r2SCAN+U predicts that YNi7O12 in Im-3 has a density of 6.18 g/cm³.
DFT (r2SCAN) gives TlBeScS3 in Cmcm, no. 63 an energy above hull of 37 meV/atom, a cohesive energy of 4.56 eV/atom, a density of 4.54 g/cm³ and a formation energy with spin-orbit coupling of -1.405 eV/atom.
DFT (r2SCAN) predicts that FeCo3 in I4/mmm, no. 139 has a mean Bader basin volume (Fe) of 10.6 Å³ and a mean Bader basin volume (Co) of 11.2 Å³.
DFT (r2SCAN) gives MnRh3Al2 in P4/mmm, no. 123 a largest spin moment within a sphere of 3.98 μB.
r2SCAN+rVV10 predicts that Cs2PbBr2Cl4 in I4/mmm, no. 139 has an energy above hull of 8 meV/atom, a cohesive energy of 2.99 eV/atom, a density of 4.39 g/cm³ and a formation energy with spin-orbit coupling of -1.539 eV/atom.
r2SCAN+U gives CsMoO(P2O7) in P21/c a mean field temperature of 7.2 K, a Curie Weiss temperature of -5.8 K, a magnon bandwidth of 4.1 meV, a fastest magnon speed of 2.6 km/s and a slowest magnon speed of 0.26 km/s.
DFT (r2SCAN) predicts that Sc3MnC4 in Immm, no. 71 has a plasma frequency of 2.56 eV, a rms Fermi velocity of 3.51 ×10⁵ m/s, a resistivity times mean free path of 27.6 ×10⁻¹⁶ Ω m², a lowest plasma frequency of 1.29 eV, a highest plasma frequency of 3.03 eV and a resistivity times mean free path along best axis of 19.1 ×10⁻¹⁶ Ω m².
DFT (r2SCAN) gives LiPdF4 in P21/c, no. 14 a mean Bader charge (Li) of 0.93 e, a mean Bader charge (Pd) of 1.64 e and a mean Bader charge (F) of -0.64 e.